Relaxed structures from a DFT study of interstitial O near the interface of SiO2 on 4H-SiC(1-100)

They can include metastable forms and reference structures, such as a clean host or a free molecule. Learned potentials proposed many of the starting structures, and made any amorphous part.

A periodic cell (C160H8O139Si224, charge +2), relaxed in HSE06:
531
Lattice="12.3112 10.0772 0 -12.3112 10.0772 0 -0.1149 0.7693 25.09" pbc="T T T"
Si -4.681 4.84 0.018
C 4.601 7.195 0.143
Si 4.524 5.284 0.173
C 7.768 7.078 0.195
C -7.661 7.203 0.205
C 1.457 7.187 0.22
H -9.274 10.042 0.203
H 3.035 10.039 0.174
Si -4.684 15.251 0.194
Si 4.52 15.354 0.194
Si 1.476 5.297 0.311
C -1.647 7.023 0.325
Si 1.483 15.377 0.329
C 1.506 17.267 0.257
Si -1.575 5.12 0.373
Si -1.559 15.232 0.367
C -1.562 17.122 0.376
O -4.696 7.54 0.569
C 6.091 14.646 1.011
Si 3.016 2.803 1.129
C -3.178 4.521 1.113
Si 3.049 7.767 1.119
Si 6.163 7.77 1.052
Si 3.026 12.869 1.13
C -3.157 14.632 1.145
C -6.24 14.666 1.059
Si -0.016 2.645 1.169
C -0.021 4.543 1.175
C 3.025 4.692 1.187
Si -9.273 7.778 1.171
Si -0.036 7.771 1.191
Si 9.215 7.757 1.207
C -9.269 9.644 1.227
C -0.088 9.645 1.206
C 3.038 9.635 1.196
C -6.173 9.706 1.238
C -3.111 9.728 1.235
C 6.165 9.655 1.165
C 9.194 9.655 1.192
Si -0.013 12.744 1.169
Si 6.083 12.73 1.157
Si -6.219 12.791 1.16
Si -3.127 12.796 1.245
C -0.005 14.625 1.189
C 3.041 14.765 1.202
Si -0.029 17.843 1.2
C -0.073 19.721 1.208
Si -3.121 2.654 1.254
Si -6.338 7.887 1.295
Si -2.987 7.922 1.308
C 1.525 2.098 2.042
Si 4.589 10.275 2.029
C -7.772 12.21 2.021
C 1.528 12.171 2.033
C 4.542 12.18 2.016
C -1.564 2.081 2.087
Si -10.822 10.282 2.065
Si -7.757 10.332 2.081
Si -1.559 10.315 2.141
Si 1.504 10.278 2.051
Si 7.662 10.256 2.101
Si 10.724 10.258 2.11
C -4.68 12.191 2.088
C -1.564 12.188 2.087
C 7.628 12.158 2.08
Si -4.658 10.319 2.153
Si -6.199 5.217 2.882
Si -3.146 5.213 2.912
Si 6.106 5.229 2.883
C -6.198 7.127 2.946
C -3.114 7.128 2.941
C -0.037 7.11 2.939
C 3.046 7.149 2.91
C 6.145 7.125 2.852
Si -3.132 15.301 2.93
C 3.048 17.225 2.947
Si -0.033 5.206 2.956
Si 3.04 5.263 2.952
Si -0.029 15.288 2.963
Si 3.04 15.335 2.968
C -3.106 17.194 2.956
C -0.027 17.187 2.955
Si -1.574 2.708 3.847
Si 1.507 2.717 3.827
C -4.671 4.607 3.797
C -1.598 4.603 3.804
C 1.504 4.608 3.841
C 4.579 4.617 3.809
Si 7.66 7.74 3.818
Si 1.514 7.757 3.827
Si 4.6 7.759 3.783
C -10.818 9.646 3.838
C 1.496 9.644 3.825
C 4.591 9.647 3.806
C -7.731 9.657 3.84
Si -7.749 12.81 3.817
Si 1.511 12.792 3.824
Si 4.566 12.788 3.81
Si 7.647 12.783 3.841
C -4.671 14.686 3.81
C -1.584 14.682 3.827
C 4.589 14.682 3.801
Si -1.568 17.815 3.849
Si 1.499 17.835 3.848
Si -1.551 7.75 3.863
Si -7.75 7.769 3.86
Si -4.656 7.762 3.859
C -4.647 9.641 3.878
C -1.575 9.635 3.872
C 7.665 9.628 3.853
C 10.733 9.628 3.863
Si -4.663 12.806 3.852
Si -1.569 12.802 3.854
C 1.511 14.681 3.851
Si -0.039 0.193 4.737
C -0.036 2.092 4.714
Si -9.281 10.277 4.729
Si -6.2 10.283 4.741
Si -0.025 10.274 4.741
Si 3.047 10.267 4.706
Si 6.12 10.268 4.714
Si 9.199 10.263 4.742
C -9.275 12.171 4.707
C -6.205 12.172 4.698
C -3.112 12.17 4.725
C -0.031 12.168 4.715
C 3.04 12.164 4.702
C 6.108 12.165 4.693
C 9.195 12.164 4.719
Si -3.105 10.278 4.762
Si -4.656 5.232 5.597
Si -1.582 5.23 5.599
Si 1.5 5.235 5.62
Si 4.583 5.239 5.589
C -7.728 7.128 5.611
C -4.644 7.125 5.605
C -1.572 7.122 5.613
C 1.505 7.129 5.603
C 4.592 7.133 5.568
C 7.663 7.126 5.591
Si -4.657 15.314 5.596
Si -1.578 15.313 5.608
Si 1.501 15.31 5.629
Si 4.585 15.307 5.595
C -1.569 17.201 5.616
C 1.505 17.204 5.621
Si -0.042 2.713 6.491
Si 3.035 2.715 6.481
C -3.112 4.6 6.478
C -0.051 4.604 6.491
C 3.046 4.605 6.493
Si -0.031 7.75 6.51
Si 3.055 7.749 6.484
Si -6.184 7.754 6.497
Si -3.105 7.753 6.509
Si 6.128 7.752 6.474
C -9.274 9.638 6.495
C -6.185 9.639 6.496
C -3.1 9.639 6.516
C -0.033 9.636 6.503
C 3.042 9.637 6.478
C 6.126 9.639 6.479
C 9.208 9.639 6.505
Si -6.193 12.792 6.47
Si -3.106 12.794 6.504
Si -0.038 12.792 6.493
Si 3.037 12.786 6.478
Si 6.12 12.785 6.466
Si 9.204 12.786 6.498
C -6.197 14.678 6.465
C -3.111 14.68 6.484
C -0.047 14.68 6.502
C 3.05 14.677 6.495
C 6.118 14.675 6.464
Si -3.109 17.828 6.496
Si -0.039 17.826 6.515
Si 3.043 17.826 6.512
C -0.037 19.715 6.504
C -7.73 12.161 7.327
C 4.583 12.16 7.324
C -1.567 2.094 7.395
C 1.489 2.086 7.358
Si -10.815 10.269 7.389
Si -7.731 10.267 7.37
Si -4.643 10.272 7.386
Si -1.56 10.274 7.409
Si 1.505 10.268 7.382
Si 4.585 10.265 7.357
Si 7.666 10.268 7.374
Si 10.745 10.272 7.403
C -4.652 12.164 7.353
C -1.564 12.171 7.397
C 1.492 12.162 7.357
C 7.659 12.162 7.35
C 6.139 7.122 8.238
Si -6.193 15.308 8.235
Si 6.119 15.305 8.24
Si -3.105 5.232 8.266
Si -0.055 5.23 8.282
Si 3.05 5.229 8.282
C -6.169 7.12 8.252
C -3.102 7.125 8.271
C -0.042 7.123 8.285
C 3.057 7.122 8.264
Si -3.106 15.312 8.267
Si -0.054 15.308 8.288
Si 3.05 15.303 8.289
C -3.104 17.204 8.266
C -0.042 17.2 8.292
C 3.055 17.197 8.284
Si 1.482 2.701 9.129
C -4.657 4.598 9.091
C 1.485 4.591 9.141
Si 4.618 7.736 9.139
Si 7.671 7.752 9.147
C -7.719 9.618 9.126
C -4.632 9.637 9.148
C 4.593 9.619 9.117
C 7.677 9.637 9.139
Si -7.723 12.787 9.082
Si -4.651 12.79 9.124
Si 1.483 12.778 9.13
Si 4.589 12.784 9.08
Si 7.66 12.787 9.122
C -4.659 14.676 9.091
C 1.486 14.668 9.148
Si -1.563 2.716 9.187
C -1.587 4.608 9.205
C 4.604 4.598 9.161
Si -7.693 7.735 9.153
Si 1.511 7.747 9.153
Si -4.637 7.752 9.16
Si -1.582 7.752 9.189
C -10.815 9.632 9.16
C -1.555 9.641 9.179
C 1.498 9.633 9.155
C 10.754 9.642 9.176
Si -1.562 12.795 9.19
C -1.588 14.686 9.21
C 4.606 14.674 9.164
Si -1.585 17.829 9.186
Si 1.506 17.823 9.164
C -9.264 12.125 9.906
C 3.049 12.126 9.906
Si -9.256 10.229 10.014
Si 3.058 10.229 10.008
Si -6.185 10.267 9.996
Si 6.126 10.266 9.989
Si 9.213 10.277 10.045
C -6.206 12.149 9.951
C 6.106 12.148 9.95
C -3.118 12.159 10.016
C 9.192 12.159 10.014
C -0.019 2.099 10.104
Si -3.095 10.278 10.051
Si -0.024 10.273 10.09
C -0.017 12.177 10.106
Si -0.026 20.35 10.091
Si -4.663 5.235 10.841
Si -4.665 15.314 10.839
Si 1.482 5.236 10.91
C -7.646 7.113 10.931
C -4.63 7.134 10.935
C 1.516 7.127 10.926
C 4.664 7.114 10.918
C 7.678 7.136 10.924
Si 1.48 15.313 10.918
C 1.515 17.204 10.935
Si 4.647 5.221 10.974
Si -1.595 5.257 11.015
C -1.602 7.151 10.989
Si -1.596 15.336 11.018
Si 4.648 15.297 10.98
C -1.602 17.23 10.986
Si -9.279 12.776 11.605
Si 3.034 12.777 11.604
C 3.033 4.586 11.729
Si -6.246 12.754 11.705
Si 6.066 12.75 11.704
C 3.033 14.665 11.736
C -3.192 4.562 11.775
Si 3.111 7.697 11.765
Si -6.136 7.806 11.831
Si -0.031 7.762 11.807
Si 6.174 7.805 11.819
C -9.237 9.568 11.791
C 3.074 9.569 11.786
C -6.173 9.679 11.757
C -3.088 9.698 11.837
C 6.137 9.678 11.752
C 9.22 9.697 11.83
Si -3.103 12.764 11.788
Si 9.208 12.76 11.788
C -6.105 14.627 11.844
C -3.193 14.643 11.774
C 6.208 14.624 11.844
Si -0.034 17.84 11.809
Si 3.109 17.773 11.775
Si -0.014 2.75 11.921
C -0.043 4.646 11.911
Si -3.137 7.821 11.873
C -0.018 9.626 11.885
Si -0.014 12.83 11.923
C -0.048 14.726 11.922
Si -3.139 17.898 11.86
C -0.017 19.703 11.885
C 1.613 2.049 12.65
Si -7.719 10.281 12.645
Si 4.592 10.279 12.642
C 1.614 12.129 12.648
C -7.798 12.169 12.578
C -4.709 12.199 12.625
C 4.513 12.169 12.578
C 7.602 12.195 12.627
C -1.578 2.086 12.707
Si -10.738 10.219 12.696
Si 1.572 10.222 12.688
Si -4.663 10.333 12.667
Si 7.647 10.327 12.666
C -1.577 12.166 12.708
Si -1.548 10.295 12.794
Si 10.761 10.291 12.788
O -3.617 4.943 13.125
O -3.617 15.015 13.127
O 3.288 6.922 13.212
O 3.281 17 13.226
O -0.079 7.094 13.301
O -0.083 17.177 13.306
Si 2.993 5.334 13.434
O 6.384 7.494 13.441
Si 2.987 15.41 13.442
O -5.924 7.506 13.457
O -3.339 7.568 13.501
Si -5.156 14.52 13.505
Si 7.156 14.52 13.503
O -3.338 17.635 13.484
Si 0.089 5.499 13.594
Si 0.079 15.584 13.609
H -1.647 2.478 13.73
H -1.646 12.558 13.732
O 2.121 2.532 13.926
O 2.122 12.606 13.926
O -5.001 12.91 13.862
O 7.314 12.91 13.862
H -7.677 9.83 14.05
H 4.633 9.827 14.046
Si -8.549 12.855 14.112
Si 3.762 12.854 14.112
O 1.568 5.251 14.173
O -10.555 9.709 14.225
O -4.701 9.727 14.181
O 1.74 9.719 14.218
O 7.609 9.709 14.176
O 1.561 15.326 14.18
O 4.003 4.401 14.307
Si -4.653 8.101 14.328
Si 7.659 8.081 14.313
O 3.999 14.478 14.313
O -1.482 9.842 14.371
O 10.829 9.823 14.356
O -0.91 5.046 14.773
O -5.676 5.117 14.836
O -5.667 15.193 14.841
O -0.919 15.164 14.803
O -8.116 12.153 15.473
O 4.199 12.153 15.472
O 2.806 7.731 15.724
Si 1.775 8.989 15.657
Si 1.785 19.069 15.671
O 2.805 17.802 15.776
O -4.648 7.823 15.922
O 7.672 7.777 15.898
O 0.248 8.516 15.945
Si -1.109 9.407 15.891
Si -1.113 19.47 15.878
O 0.258 18.601 15.953
Si -0.951 4.661 16.339
O 5.099 6.398 16.447
O -1.236 13.141 16.415
Si -0.945 14.733 16.358
Si -6.186 15.224 16.365
Si 6.118 15.222 16.36
O -1.289 3.083 16.452
O -7.217 6.396 16.455
O -2.343 8.675 16.604
O -2.328 18.699 16.576
Si -8.292 7.519 16.841
Si 4.006 7.513 16.804
O -10.001 10.078 16.767
O 2.298 10.072 16.756
O -0.774 10.668 16.828
O 11.498 10.675 16.794
Si -8.095 12.905 16.905
Si 4.221 12.899 16.907
O -6.81 13.85 16.94
O 5.511 13.844 16.943
O -2.155 5.465 17.03
O 2.975 3.842 17.1
O 0.468 4.905 17.116
O -7.652 9.017 17.083
O 4.645 9.009 17.066
O 2.987 13.922 17.102
O 0.478 14.983 17.129
O -2.158 15.464 17.108
O -4.867 5.256 17.225
Si -3.788 8.331 17.232
Si 8.535 8.289 17.204
O -4.863 15.303 17.239
Si -0.602 2.015 17.451
Si -0.574 12.1 17.456
O 0.949 2.399 17.676
Si -8.681 10.14 17.714
Si 3.619 10.13 17.704
O 0.972 12.484 17.717
Si 1.544 3.899 17.817
Si 1.562 13.989 17.832
Si -3.479 5.508 17.947
O 7.804 9.566 17.93
O -8.097 11.638 17.917
O 4.206 11.627 17.913
O -4.518 9.597 17.997
Si -3.497 15.561 18.003
O 3.276 7.092 18.194
O -3.61 7.109 18.322
O -3.612 17.17 18.318
O 3.344 17.178 18.261
O -1.241 2.127 18.924
O -1.246 12.249 18.915
O -3.36 4.307 19.05
O -9.045 9.597 19.201
O 3.249 9.57 19.185
O -3.429 14.408 19.161
O 1.801 4.292 19.363
Si 8.053 10.139 19.448
O 1.832 14.406 19.369
Si 3.433 7.993 19.527
Si -4.242 10.18 19.511
Si -8.918 8.027 19.585
O -2.655 9.797 19.598
O 9.626 9.753 19.605
O 7.913 11.799 19.653
O -4.392 11.826 19.814
O 4.925 7.736 20.064
O -0.379 8.218 20.142
O -7.458 7.789 20.249
Si 8.576 13.24 20.163
Si -3.729 13.302 20.33
O -0.568 18.251 20.357
Si -1.027 2.159 20.524
O 2.259 7.563 20.529
O -5.198 9.273 20.533
O 7.068 9.288 20.466
Si -0.992 12.255 20.51
O 2.133 17.713 20.489
Si -1.461 9.36 20.578
Si -1.612 19.447 20.742
Si 1.208 4.339 20.858
Si 1.233 14.43 20.863
O -2.435 2.761 21.046
O 0.163 3.118 21.036
O 0.44 5.773 21.023
Si 0.74 7.365 20.995
Si 6.155 8.049 21.049
O -0.702 10.725 20.995
O 0.219 13.182 21.022
Si -6.139 8.056 21.121
O 11.54 10.726 21.056
O -2.376 12.84 21.1
O 0.437 15.835 21.057
Si 0.657 17.439 21.072
O 7.697 14.152 21.218
O -5.31 6.658 21.311
O 6.968 6.662 21.274
O -4.489 14.233 21.464
O -2.351 8.702 21.762
O 2.425 4.142 21.947
O 9.708 8.956 21.944
O 2.456 14.243 21.95
Si -4.481 5.459 22.023
O -2.957 6.135 22.205
Si -4.483 15.703 22.183
O -3.049 16.486 22.387
O 0.613 7.949 22.498
O 5.459 8.346 22.478
O -6.704 8.337 22.626
O 0.661 17.983 22.585
Si -2.606 7.581 22.808
O 2.925 8.987 23.131
Si -2.921 17.963 23.075
O -9.331 8.941 23.155
Si 2.734 4.511 23.489
Si 2.744 14.607 23.494
O -4.909 5.118 23.567
Si 1.391 8.804 23.619
Si -7.8 8.932 23.645
Si 4.474 8.927 23.592
O -4.062 7.993 23.669
O -11.514 10.308 23.713
O 0.74 10.308 23.693
O 4.979 10.484 23.736
O -4.985 15.529 23.731
Si 1.431 18.874 23.66
O 4.082 5.418 23.761
O -7.334 10.495 23.78
O 4.085 15.544 23.765
O 1.449 5.429 23.905
O 8.012 8.239 23.913
O -4.666 10.899 23.947
O -1.84 10.91 23.922
O 10.504 10.947 23.91
O 7.653 10.979 23.875
O 1.459 15.508 23.924
H -1.648 5.505 24.041
O -1.632 8.039 24.021
H -1.616 15.574 24.052
O -1.655 18.202 24.065
Si -0.318 1.036 24.578
O 2.848 3.273 24.577
Si -0.34 11.122 24.579
Si -6.147 11.2 24.609
Si 6.176 11.182 24.559
Si -3.241 11.307 24.633
Si 9.077 11.273 24.613
O 2.874 13.367 24.573
C -4.55 7.454 24.677
O -0.095 2.656 24.782
O -0.119 12.735 24.782
O -6.333 12.801 24.778
O 5.956 12.793 24.761
O -3.245 12.916 24.83
O 9.084 12.898 24.833
